| compound | space group | system | method | result |
|---|---|---|---|---|
| GaAl2P3 | No. 156 | - | PW91 | atomic volume 21.2 Å³/atom |
| BeSO4 | No. 82 | biaxially strained by +2% in the (001) plane | DFT-LDA | ΔE vs. the undeformed cell 0.552 meV/atom; average in-plane stress (tensile positive) 0.850 GPa |